r²SCAN+rVV10 gives ThSi in Fm-3m a density of 7.86 g cm⁻³, an energy above the lowest-energy combination of other phases of 35 meV per atom, a cohesion energy of 6.28 eV per atom and an electronic DOS g(E$_F$) of 0.27 per eV per atom. Measurements on ThSi (orthorhombic, Pnma) find a density of 9.03 g/cm³ (theoretical density).
r²SCAN gives Ba$_4$Sb$_2$O$_9$ in P2$_1$/c a density of 6.29 g cm⁻³, an energy above the lowest-energy combination of other phases of 21 meV per atom and a cohesion energy of 5.05 eV per atom.
r²SCAN+rVV10 predicts that Y$_2$C$_3$Te in C2/m (NSP calculation) has a density of 4.96 g cm⁻³ and a cohesion energy of 6.43 eV per atom.
r²SCAN+rVV10 predicts that Bi$_2$GeS$_5$ in R$\bar{3}$m has a density of 5.72 g cm⁻³, an energy above the lowest-energy combination of other phases of 185 meV per atom, a cohesion energy of 3.32 eV per atom and an electronic DOS g(E$_F$) of 0.07 per eV per atom.
r²SCAN gives Ni$_2$Pd$_3$Cu$_2$Au in P4mm a density of 11.83 g cm⁻³, an energy above the lowest-energy combination of other phases of 39 meV per atom, a cohesion energy of 4.15 eV per atom and an electronic DOS g(E$_F$) of 0.52 per eV per atom.
r²SCAN+rVV10 predicts that Ga$_2$Ge$_2$O$_6$(C$_2$O$_6$) in C2/c has a density of 4.41 g cm⁻³, an energy above the lowest-energy combination of other phases of 89 meV per atom and a cohesion energy of 5.15 eV per atom.
r²SCAN predicts that Mo$_4$Fe$_4$GeSi$_3$ in Pmn2$_1$ has a density of 7.97 g cm⁻³, an energy above the lowest-energy combination of other phases of 57 meV per atom, a cohesion energy of 5.15 eV per atom and an electronic DOS g(E$_F$) of 0.68 per eV per atom.
r²SCAN gives Mn3Ni2Si in Fd-3m a density of 6.77 g cm⁻³, an energy above the lowest-energy combination of other phases of -40 meV per atom, a cohesion energy of 4.35 eV per atom and an electronic DOS g(E$_F$) of 0.53 per eV per atom.
r²SCAN predicts that Na$_4$MoO$_4$ in Cmcm has a density of 3.26 g cm⁻³, an energy above the lowest-energy combination of other phases of 97 meV per atom and a cohesion energy of 4.10 eV per atom.
r²SCAN+U predicts that Ca2FeRhO6 in P21/c has a density of 4.95 g cm⁻³ and an energy above the lowest-energy combination of other phases of 6 meV per atom.
r²SCAN+rVV10 predicts that In$_2$V$_2$Te$_5$ in P6$_3$/mmc has a density of 6.57 g cm⁻³, an energy above the lowest-energy combination of other phases of 172 meV per atom, a cohesion energy of 3.43 eV per atom and an electronic DOS g(E$_F$) of 0.57 per eV per atom.
r²SCAN gives FePdPtCr$_2$Te$_4$ in P3m1 a density of 7.21 g cm⁻³, an energy above the lowest-energy combination of other phases of 204 meV per atom, a cohesion energy of 3.60 eV per atom and an electronic DOS g(E$_F$) of 0.27 per eV per atom.
r²SCAN+U gives MnAlZrO$_5$ in Cmc2$_1$ a density of 4.44 g cm⁻³ and an energy above the lowest-energy combination of other phases of 88 meV per atom.
r²SCAN+rVV10 predicts that Zn$_3$O$_2$(CO$_3$) in Pmn2$_1$ has a density of 4.55 g cm⁻³, an energy above the lowest-energy combination of other phases of 111 meV per atom and a cohesion energy of 4.53 eV per atom.
r²SCAN+rVV10 predicts that ScNiAg3Bi3 in P3m1 has a density of 9.63 g cm⁻³, an energy above the lowest-energy combination of other phases of 41 meV per atom and an electronic DOS g(E$_F$) of 0.19 per eV per atom.
r²SCAN predicts that SrTaSO$_7$ in P$\bar{1}$ has a density of 5.07 g cm⁻³, an energy above the lowest-energy combination of other phases of 48 meV per atom and a cohesion energy of 5.75 eV per atom.
r²SCAN+rVV10 predicts that Ni$_3$CuGaGe$_3$ in Pm has a density of 8.15 g cm⁻³, a cohesion energy of 4.46 eV per atom and an electronic DOS g(E$_F$) of 0.287 per eV per atom.
r²SCAN+U gives CoCuB2O5 in C2/c a density of 4.12 g cm⁻³ and an energy above the lowest-energy combination of other phases of 41 meV per atom.
r²SCAN+rVV10 predicts that LaMg$_3$InAs$_4$ in P$\bar{4}$2m has a density of 4.08 g cm⁻³, an energy above the lowest-energy combination of other phases of 161 meV per atom and a cohesion energy of 3.49 eV per atom.
r²SCAN+rVV10 gives CoC4 in Fmmm a density of 4.62 g cm⁻³, an energy above the lowest-energy combination of other phases of 282 meV per atom, a cohesion energy of 6.88 eV per atom and an electronic DOS g(E$_F$) of 0.12 per eV per atom.
r²SCAN+rVV10 predicts that Nb$_3$As$_4$ in Cm has a density of 7.75 g cm⁻³, an energy above the lowest-energy combination of other phases of 11 meV per atom, a cohesion energy of 5.38 eV per atom and an electronic DOS g(E$_F$) of 0.16 per eV per atom.
r²SCAN predicts that K$_3$Sr$_5$Nb$_4$V$_4$O$_{24}$ in C2 has a density of 5.14 g cm⁻³, an energy above the lowest-energy combination of other phases of 25 meV per atom and a cohesion energy of 6.05 eV per atom.
r²SCAN+rVV10 predicts that TlCaCd$_4$O(OH)$_6$F$_5$ in Pm has a density of 5.47 g cm⁻³, an energy above the lowest-energy combination of other phases of 51 meV per atom and a cohesion energy of 3.76 eV per atom.
r²SCAN+U predicts that GeVO$_4$ in P$\bar{1}$ has a density of 5.48 g cm⁻³ and an energy above the lowest-energy combination of other phases of 44 meV per atom.
r²SCAN gives CaLaScHfO$_6$ in P2$_1$ a density of 6.33 g cm⁻³, an energy above the lowest-energy combination of other phases of 5 meV per atom and a cohesion energy of 7.08 eV per atom.
r²SCAN predicts that Cr$_2$S$_3$ in R$\bar{3}$c has a density of 3.89 g cm⁻³, an energy above the lowest-energy combination of other phases of 7 meV per atom and a cohesion energy of 4.20 eV per atom. In experiments on Cr2S3 (phase not stated), the density is 3.77 g/cm³ (292 K) and the cohesive energy is 4.05 eV per atom (heats of formation).
r²SCAN+rVV10 predicts that CuNiCoSnS4 in P21/c has a density of 4.69 g cm⁻³, an energy above the lowest-energy combination of other phases of 98 meV per atom, a cohesion energy of 4.13 eV per atom and an electronic DOS g(E$_F$) of 0.05 per eV per atom.
r²SCAN+rVV10 predicts that Ag$_3$SbO$_3$ in P$\bar{3}$ has a density of 7.90 g cm⁻³, an energy above the lowest-energy combination of other phases of 31 meV per atom, a cohesion energy of 3.80 eV per atom and an electronic DOS g(E$_F$) of 0.09 per eV per atom.
r²SCAN+rVV10 predicts that TiMn$_3$RuP$_4$ in C2/m has a density of 5.85 g cm⁻³, a cohesion energy of 4.73 eV per atom and an electronic DOS g(E$_F$) of 0.553 per eV per atom.
r²SCAN gives CaCr$_6$Sn in Pmma a density of 5.73 g cm⁻³, an energy above the lowest-energy combination of other phases of 50 meV per atom, a cohesion energy of 3.42 eV per atom and an electronic DOS g(E$_F$) of 0.13 per eV per atom.
r²SCAN gives Co$_7$Pt in Fm$\bar{3}$m a density of 10.90 g cm⁻³, an energy above the lowest-energy combination of other phases of 49 meV per atom, a cohesion energy of 4.85 eV per atom and an electronic DOS g(E$_F$) of 0.81 per eV per atom.
r²SCAN gives MnGaPo$_2$ in P$\bar{3}$m1 a density of 6.69 g cm⁻³, an energy above the lowest-energy combination of other phases of -7 meV per atom, a cohesion energy of 2.90 eV per atom and an electronic DOS g(E$_F$) of 0.01 per eV per atom.